Within DFT-r2SCAN, orthorhombic BaAg2SiS4 [I222, #23] is found to have a highest polar longitudinal frequency of 536 cm-1. M-YTaO4 [C2/c] was studied in DFT-r2SCAN, where its isochoric specific heat at 298 K equals 0.339 J/(g K). Within r²SCAN+SOC, holes in tetragonal MgCdSi2P4 [I-4, #82] is found to have a highest power factor over relaxation time (300 K) of 41 ×10¹⁰ W/(m K² s), a highest power factor over relaxation time (600 K) of 65 ×10¹⁰ W/(m K² s) and a highest power factor over relaxation time (900 K) of 71 ×10¹⁰ W/(m K² s). tetragonal Ba3Mn2S6 [I4/mmm, #139] (T = 300 K) was studied in r²SCAN+rVV10 (remark: metallic, and in good metals electrons carry most of the heat; the lattice part leaves out scattering by electrons, so may be too high), where its lattice thermal conductivity equals 1.9 W/(m K), its isotopically pure lattice thermal conductivity equals 2.0 W/(m K), its lattice thermal conductivity in 100 nm grains equals 1.6 W/(m K), its lattice thermal diffusivity equals 1.3 mm²/s, its isochoric heat capacity equals 1.55 MJ/(m³ K) and its heat capacity weighted anharmonic linewidth percent of frequency equals 2.6. PtSe [P42/mmc] was studied in DFT-r2SCAN, where its rms displacement along one axis at 0 K (Pt) equals 0.031 Å and its rms displacement along one axis at 0 K (Se) equals 0.035 Å. Within DFT-r2SCAN, orthorhombic CuSO4 [Pnma, #62] (T = 600 K) is found to have a lattice thermal conductivity of 1.5 W/(m K), an isotopically pure lattice thermal conductivity of 1.5 W/(m K), a lattice thermal conductivity in 100 nm grains of 1.4 W/(m K), a lattice thermal diffusivity of 0.47 mm²/s, an isochoric heat capacity of 3.14 MJ/(m³ K) and a heat capacity weighted anharmonic linewidth percent of frequency of 7.0. monoclinic AgSnAsTe3 [P2_1/m, #11] was studied in r²SCAN+SOC (remark: The undoped crystal's own electrons and holes change the coefficient by 10 μV/K or more up to 10¹⁹ per cm³ at 600 K and up to 10²⁰ at 900 K, and the second set's often at heavier doping and lower temperature too. Those values, of which some even have their sign reversed, hang on the gap, and on giving electrons and holes the same relaxation time. r2SCAN usually makes a gap too narrow. HSE06 gives these bands a gap of 0.54 eV), where its undoped Seebeck coefficient with scattering by density of states (300 K) equals -66 μV/K, its undoped Seebeck coefficient with scattering by density of states (600 K) equals -149 μV/K and its undoped Seebeck coefficient with scattering by density of states (900 K) equals -135 μV/K. Within HSE06+SOC, electrons in monoclinic SrV2O2F8 [C2/m, #12] (remark: The electrons are so heavy that they may hop rather than move in bands, which the calculation assumes) is found to have a Seebeck coefficient at 300 K (doping 1e+18 per cm³) of -788 μV/K, a Seebeck coefficient at 300 K (doping 1e+19 per cm³) of -590 μV/K, a Seebeck coefficient at 300 K (doping 1e+20 per cm³) of -392 μV/K and a Seebeck coefficient at 300 K (doping 1e+21 per cm³) of -199 μV/K. Within DFT-r2SCAN, Cu2MgSiSeS3 [Cm] is found to have a largest shear thickness coupling k2 of 1.6 %, a largest clamped film e31f of 0.33 C/m² and a largest harvesting figure of 1.4 GPa. Within r²SCAN+rVV10 and r²SCAN, trigonal SrMg5Bi4 [P-3m1, #164] is found to have a strongest infrared line of 199 cm-1, a strongest infrared line's intensity of 1150 km/mol, a total infrared intensity of 3437 km/mol and a highest polar longitudinal frequency of 243 cm-1. Holes in tetragonal Sr4SnTe5 [I4/mmm, #139] was studied in HSE06+SOC, where its highest power factor over relaxation time (with a coefficient of at least 100 microvolt per K, 300 K) equals 6.9 ×10¹⁰ W/(m K² s) and its highest power factor over relaxation time (with a coefficient of at least 100 microvolt per K, 600 K) equals 13 ×10¹⁰ W/(m K² s). orthorhombic Cs2LiPO4 [Cmc2_1, #36] was studied in DFT-r2SCAN (remark: signs depend on the cell's orientation), where its second-harmonic coefficient (d33) equals -1.71 pm/V, its second-harmonic coefficient (d31) equals 1.55 pm/V and its second-harmonic coefficient (d32) equals -0.63 pm/V.